DFT results

Crystal	Symmetry	Functional	Plasma frequency ω_p of the free electrons [eV]
CuHf4S8	F-43m	r2SCAN+rVV10, from the optical spectrum	2.66